We ran r2SCAN+rVV10 on the reaction O-H* + TiCl4 → O-TiCl3* + HCl on disordered RuO2 layer on Ru(0001), with 3.8 OH per nm² (a model of ruthenium's native oxide) (1.57 nm² surface unit cell) (remark: one patch of a glass that a learned potential made; other bonds change too) and found that its length of the Ti-O bond created by the reaction, measured in the product is 1.94 Å.
We ran r2SCAN+rVV10 on the reaction O-H* + TiCl4 → O-TiCl3* + HCl on Cu2O(100) with bridging OH at an areal density of 5.6/nm², standing in for copper's native oxide (1.43 nm² surface unit cell) (remark: other bonds change too) and found that its length of the Ti-O bond created by the reaction, measured in the product is 1.74 Å.
When the reaction O-H* + TiF4 → O-TiF3* + HF (first ligand exchange) on α-cristobalite SiO2(101) with a single-silanol density of 4.9 nm⁻² (1.63 nm² surface cell) is calculated with r2SCAN+rVV10, the post-reaction bond distance R(Ti-O) of the newly formed bond is 1.79 Å.
We ran r2SCAN+rVV10 on the reaction O-H* + Ti(OiPr)4 → O-Ti(OiPr)3* + iPrOH (first ligand exchange) on hydroxylated bixbyite In2O3(111), with 3.4 bridging OH per nm² (1.78 nm² cell) and found that its Ti-O internuclear distance across the new bond in the optimized product structure is 1.76 Å.
We ran r2SCAN+rVV10 on the reaction TiCl4 → TiCl3* + Cl* on amorphous Al2O3 with 7.2 OH per nm² (1.11 nm² cell) (remark: one patch of a glass that a learned potential made; other bonds change too; the slab has a lower form) and found that its length of the Ti-O bond created by the reaction, measured in the product is 2.27 Å and its length of the Cl-Al bond created by the reaction, measured in the product is 2.15 Å.
When the reaction O-H* + Ti(OiPr)4 → O-Ti(OiPr)3* + iPrOH (first ligand exchange) on hydroxylated anatase TiO2(001), OH_t density = 4.7 nm⁻² (t = terminal) (surface cell area 1.28 nm²) is calculated with r2SCAN+rVV10, the Ti-O internuclear distance across the new bond in the optimized product structure is 1.95 Å.
We ran r2SCAN+rVV10 on the reaction Ti(NMe2)4 → Ti(NMe2)3* + NMe2* (Ti(NMe2)4 = tetrakis(dimethylamido)titanium) on OH-terminated amorphous HfO2 (6.7 OH nm⁻²) (1.19 nm² surface unit cell) (remark: one patch of a glass that a learned potential made) and found that its length of the Ti-O bond created by the reaction, measured in the product is 2.21 Å and its length of the N-Hf bond created by the reaction, measured in the product is 2.13 Å.
We ran r2SCAN+rVV10 on the reaction O-H* + Ti(OiPr)4 → O-Ti(OiPr)3* + iPrOH (first ligand exchange) on mixed OH- and H-terminated Ge(100)-(2×1), one of each on every dimer, OH all on one side of the dimer row (surface cell area 1.28 nm²) and found that its Ti-O internuclear distance across the new bond in the optimized product structure is 1.81 Å.
We ran r2SCAN+rVV10 on the reaction O-Ti(OiPr)3* + H2O → O-Ti(OH)(OiPr)2* + iPrOH (co-reactant's ligand exchange; following O-H* + Ti(OiPr)4 → O-Ti(OiPr)3* + iPrOH; the grafted Ti is bonded to one O and one OH of the surface) on amorphous InGaZnO4 with a surface OH concentration of 6.9 per nm² (surface cell area 1.16 nm²) (remark: one patch of a glass that a learned potential made) and found that its Ti-O internuclear distance across the new bond in the optimized product structure is 1.91 Å.
When the reaction O-H* + Ti(OiPr)4 → O-Ti(OiPr)3* + iPrOH (first ligand exchange) on amorphous Ta2O5 with 4.7 OH per nm² (1.27 nm² cell) is calculated with r2SCAN+rVV10 (remark: one patch of a glass that a learned potential made), the Ti-O internuclear distance across the new bond in the optimized product structure is 1.79 Å.